{"compound": "Cd2BiSbAs2O10", "space_group": "P1", "method": "LAK", "remark": "doubtful: it includes the strain energy of another functional's geometry", "E_mix (ref. CdBiAsO5 and CdSbAsO5, both P-1) [meV atom⁻¹]": -3.203}